Calculated properties

harmonic transition-state theory on r2SCAN+rVV10//rev-vdW-DF2 predicts that the dissociation of adsorbed MoOCl3 into adsorbed MoCl3 and O on H-precovered Mo(110) (10.7 H atoms per nm²) (1.12 nm² surface supercell) (remark: the same calculation in rev-vdW-DF2 missed its lab check on clean surfaces' barriers; may be too fast, as any rise to the separated fragments isn't counted) has a log10(sr) at 300 °C, with sr the reactive sticking coefficient without blocking by the layer of 0.0.